Simulation summary

We ran r2SCAN+U on AcMnTeO6 (Cc) and found that its Curie point T_c is 7.6 K, its molecular-field ordering temperature is 10 K, its Weiss temperature is 10 K, its width of the magnon spectrum is 2.1 meV, its quadratic spin-wave dispersion coefficient is 6.0 meV Å² and its exchange stiffness is 0.08 pJ/m.
When Ca₂Rh₃Bi (R3̄m) is calculated with DFT (r2SCAN), the interband contribution to ε_2 at 0.5 eV is 104, the interband contribution to ε_2 at 0.75 eV is 43, the interband contribution to ε_2 at 1 eV is 43, the interband contribution to ε_2 at 1.25 eV is 32, the interband contribution to ε_2 at 1.5 eV is 28 and the interband contribution to ε_2 at 2 eV is 13.